Simulation summary

Ba2 Ge1 Si1, slab cut parallel to the (010) plane, about 8 Å thick (on the ordered crystal's own axes)
functional: DFT-PBEsol
density of states within about 0.2 eV of the Fermi level: 0.876 states/eV per atom

Mn1 Ni2, slab cut parallel to the (110) plane, about 8 Å thick
functional: WC
density of states within about 0.2 eV of the Fermi level: 1.176 states/eV per atom
spin polarisation near the Fermi level: -13.92 %
largest spin moment on one atom: 3.767 μB

Ba1 Mn2 P2(101) surface [I4/mmm], 10.9 Å film
functional: DFT-PBE
density of states within about 0.2 eV of the Fermi level: 0.696 states/eV per atom
spin polarisation near the Fermi level: -35.74 %
largest spin moment on one atom: 2.895 μB

CdI2-type FeCl<sub>2</sub>
functional: DFT (LDA)
density of states within about 0.2 eV of the Fermi level: 0.950 states/eV per atom
mean Fermi velocity: 1.143 10⁵ m/s
spin polarisation near the Fermi level: -100 %
largest spin moment on one atom: 3.377 μB
observed: FeCl2 (hexagonal, R-3m): ordered moment 4.4 μB (for Fe, neutron diffraction)

Mo4 S1 Se1 Te6 [Pm], 2D sheet, 1 layer
functional: DFT (r2SCAN)
density of states within about 0.2 eV of the Fermi level: 0.287 states/eV per atom

GeSiCSn [P3m1]
functional: AM05
density of states within about 0.2 eV of the Fermi level: 0.054 states/eV per atom

B2 NiAl [Pm-3m], (110) surface, 8.1 Å film
functional: DFT-PBEsol
density of states within about 0.2 eV of the Fermi level: 0.492 states/eV per atom

As1 Fe2 I1 [P4mm]
functional: rev-vdW-DF2
density of states within about 0.2 eV of the Fermi level: 0.615 states/eV per atom
mean Fermi velocity: 2.921 10⁵ m/s
spin polarisation near the Fermi level: -9.68 %
largest spin moment on one atom: 2.243 μB

As1 Co1 Pd1(010) surface [Pnma], 3.7 Å film
functional: DFT-PBE
density of states within about 0.2 eV of the Fermi level: 0.912 states/eV per atom

beta1-NiZn [P4/mmm], (110) surface, 9.4 Å film
functional: RPBE
density of states within about 0.2 eV of the Fermi level: 0.377 states/eV per atom

P2 W1 [C2/m]
functional: RPBE
density of states within about 0.2 eV of the Fermi level: 0.277 states/eV per atom

Au1 Pd1 Sn8(010) surface [C222], 11.8 Å film
functional: DFT-PBE
remark: doubtful
density of states within about 0.2 eV of the Fermi level: 0.469 states/eV per atom

Mo1 Pt2, slab cut parallel to the (001) plane, about 12 Å thick
functional: DFT (LDA)
density of states within about 0.2 eV of the Fermi level: 0.849 states/eV per atom

ZrNbCN [R3m], (11-20) surface, 9.6 Å film
functional: rev-vdW-DF2
remark: doubtful
density of states within about 0.2 eV of the Fermi level: 0.287 states/eV per atom

Pt3 Se4 Te2(010) surface [C2/m], 7.7 Å film
functional: DFT-PBEsol
density of states within about 0.2 eV of the Fermi level: 0.533 states/eV per atom

Al1 Pd1, slab cut parallel to the (001) plane, about 7 Å thick, with Pt for the outermost Al
functional: DFT-PBE
density of states within about 0.2 eV of the Fermi level: 0.431 states/eV per atom

Ag4 Te3 [R-3m]
functional: DFT (r2SCAN)
density of states within about 0.2 eV of the Fermi level: 0.589 states/eV per atom

Hf1 N1 Zr1(010) surface [Cmmm], 7.7 Å film
functional: DFT-PBE
density of states within about 0.2 eV of the Fermi level: 0.742 states/eV per atom

Al9 Nb2 Ti1(100) surface [C2/m], 13.6 Å film
functional: r2SCAN+rVV10
density of states within about 0.2 eV of the Fermi level: 0.463 states/eV per atom

C2 V1 Zr1(110) surface [P4/mmm], 8.9 Å film
functional: DFT-PBEsol
density of states within about 0.2 eV of the Fermi level: 0.364 states/eV per atom

NiAs-type CrTe(10-10) surface [P6<sub>3</sub>/mmc], 7.0 Å film
functional: DFT (r2SCAN)
density of states within about 0.2 eV of the Fermi level: 0.198 states/eV per atom
spin polarisation near the Fermi level: 99.17 %
largest spin moment on one atom: 3.921 μB

C1 Hf1 N2 Zr2(001) surface [Immm], 9.8 Å film
functional: vdW-DF-cx
density of states within about 0.2 eV of the Fermi level: 0.363 states/eV per atom

C2 Si3 Sn1(11-20) surface [P3m1], 7.0 Å film
functional: DFT-PBEsol
density of states within about 0.2 eV of the Fermi level: 0.179 states/eV per atom

bcc Fe(001) surface, 17.0 Å film
functional: DFT-PBE
density of states within about 0.2 eV of the Fermi level: 1.073 states/eV per atom
spin polarisation near the Fermi level: 6.33 %
largest spin moment on one atom: 2.917 μB